First-principles data

With RPBE//rev-vdW-DF2, we obtain for a CuAl(001) slab [C2/m, No. 12] (outer planes as cut: AlCu/Al/Cu/Cu at depths of 0.0/0.1/1.3/1.4 Å, axes: 12.1 × 4.1 × 6.9 Å) (remark: not checked against measurements) a specific surface energy (at mid-range chemical potentials) of 1.03 J/m².

Calculations on the (211) facet of NiAl (nickel monoaluminide) [Pm3̄m, No. 221] with rev-vdW-DF2 (remark: not checked against measurements) yield a specific surface energy of 2.10 J/m².

With r2SCAN+rVV10, we obtain for an m-HfO₂ (011) slab in vacuum (P21/c, 8 cation layers) (3 O adsorbed as peroxide per 37 Å² cell on each surface) (remark: not checked against measurements) a specific surface energy (mean of both faces, relative to the crystal and free O2 at 0 K) of 2.63 J/m², a formation energy relative to monoclinic P21/c bulk and gas-phase O₂ at 0 K of 763.8 meV per cation, a ΔE per O added as peroxide (from bare film + O₂, ΔE < 0 favourable) of 0.499 eV, an abs. face-to-face vacuum-level offset of 1.24 eV and a change in ionization potential relative to the bare film (from the bulk VBM, averaged over both surfaces) of 2.00 eV.

Calculations on a free-standing (001) film of 10 cation layers cut from rutile (P42/mnm) TiO2 (at -2% biaxial strain, bare) with PBEsol on r2SCAN+rVV10 geometries (remark: not checked against measurements) yield a specific surface energy (mean of both faces, relative to the equally strained crystal) of 1.30 J/m² and an abs. face-to-face vacuum-level offset of 0.08 eV.

With one-shot HSE06 on r2SCAN+rVV10 orbitals and geometries, we obtain for a free-standing (100) film of 6 cation layers cut from monoclinic (P21/c) ZrO2 (with 2 HCl taken up on each face per 28 Å² cell) (remark: not checked against measurements) a specific surface energy (mean of both faces, relative to the crystal and free HCl at 0 K) of -0.10 J/m², a formation energy relative to monoclinic P21/c bulk and gas-phase HCl at 0 K of -30.3 meV per cation and a mean HCl uptake energy per molecule, relative to the adsorbate-free film (negative if downhill) of -1.496 eV.

With one-shot HSE06 on r2SCAN+rVV10 orbitals and geometries, we obtain for an antipolar Pbca Hf₀.₅Zr₀.₅O₂ (010) slab in vacuum (6 cation layers) (indexed on a 10.0 × 5.2 × 5.1 Å cell, Hf and Zr in alternate planes, in-plane lattice relaxed, with areas as cut, bare) (remark: not checked against measurements) a specific surface energy (mean of both faces) of 1.64 J/m², an energy above the bulk monoclinic (P21/c) polymorph of 487.1 meV per cation and a bulk energy difference ΔE, parent phase minus monoclinic (P21/c) phase of 54.8 meV per cation.

Calculations on the (6 1̄ 1) face of RuAl (ruthenium aluminide) [Pm3̄m, No. 221] (unreconstructed, vicinal to Al-ended (100), second lowest-energy edge termination in PBEsol at midway chemical potentials, whose least coordinated atom is Al with 4 neighbours, with 1 more Al atom per period than the crystal and its terraces would have) with LDA on rescaled PBEsol geometries (remark: not checked against measurements) yield a specific surface energy (chemical potentials midway between the pure elements' limits) of 1.91 J/m².

Calculations on a (100)-cut slab of alpha-PbO₂-type GeO₂ (Pbcn) with 8 cationic layers and vacuum on both sides (indices based on a 4.3 × 5.3 × 4.8 Å unit cell, bare surfaces) with r2SCAN+rVV10 (remark: not checked against measurements) yield a specific surface energy (mean of both faces) of 2.10 J/m², an energy above the bulk P42/mnm rutile phase of 516.8 meV per cation, an excess energy of the underlying bulk polymorph over bulk rutile (P42/mnm) of 99.7 meV per cation and an abs. face-to-face vacuum-level offset of 0.00 eV.

Calculations on a free-standing (10-10) film of 6 cation layers cut from wurtzite (P63mc) ZnO (2×1 cell, with 1 × (O replaced by 2 Cl) on each face per 34 Å² cell) with PBEsol on r2SCAN+rVV10 geometries (remark: not checked against measurements) yield a specific surface energy (mean of both faces, relative to the crystal and free HCl and H2O at 0 K) of -0.01 J/m², an energy relative to the bulk wurtzite (P63mc) phase and free HCl and H2O at 0 K of -1.2 meV per cation, a reaction energy relative to the bare film per O replaced by 2 Cl, consuming HCl and releasing H₂O (negative if favorable) of -2.111 eV and an abs. face-to-face vacuum-level offset of 0.01 eV.

Calculations on a free-standing wurtzite (P6_3mc) GaN(112̄0) slab with 10 cation layers (HF coverage of 3 per 29 Å² on each side) with LDA on r2SCAN+rVV10 geometries (remark: not checked against measurements) yield a specific surface energy (mean of both faces, relative to the crystal and free HF at 0 K) of -1.47 J/m², an energy relative to bulk wurtzite (P63mc) and isolated HF at 0 K of -262.5 meV per cation and a mean HF uptake energy per molecule, relative to the adsorbate-free film (negative if downhill) of -2.090 eV.

With LDA on rescaled PBEsol geometries, we obtain for the (375) facet of CoSi₂ (cobalt disilicide) (unreconstructed fluorite lattice, miscut from (111), terraces capped by a whole Si-Co-Si triple layer, energetically preferred edge in PBEsol with chemical potentials halfway between their limits, 5-coordinate Si as the most undercoordinated atom, 1 additional Si atom per repeat compared with the bulk and terraces) (remark: not checked against measurements) a specific surface energy (chemical potentials midway between the pure elements' limits) of 2.09 J/m².

With RPBE//rev-vdW-DF2, we obtain for the (100) facet of CoSi (cobalt monosilicide) [P2₁3, No. 198] (outer planes as cut: Si/Co/Co/Si at depths of 0.0/0.1/1.3/1.4 Å) (remark: not checked against measurements) a specific surface energy of 2.31 J/m².

With DFT (PBEsol), we obtain for the (100) facet of Ir (iridium) [Fm3̄m, No. 225] (reconstruction not included) (remark: not checked against measurements) a specific surface energy of 3.31 J/m².

With r2SCAN+rVV10//rev-vdW-DF2, we obtain for the (113) facet of TiSi₂ (titanium disilicide) [Fddd, No. 70] (outer planes as cut: Si/Si/Si/Si at depths of 0.0/0.6/0.8/1.4 Å, axes: 4.8 × 8.3 × 8.5 Å) (remark: not checked against measurements) a specific surface energy (at mid-range chemical potentials) of 2.14 J/m².

With RPBE//rev-vdW-DF2, we obtain for the (111) surface of Al3Sc [Pm-3m] (remark: not checked against measurements) a specific surface energy of 1.09 J/m².

With RPBE//rev-vdW-DF2, we obtain for the (111) facet of RhSi (rhodium silicide) [Pnma, No. 62] (outer planes as cut: Si/Rh/Rh/Si at depths of 0.0/0.8/1.1/1.9 Å, axes: 5.6 × 3.1 × 6.4 Å) (remark: not checked against measurements; the surface reconstructs far from this termination) a specific surface energy of 1.78 J/m².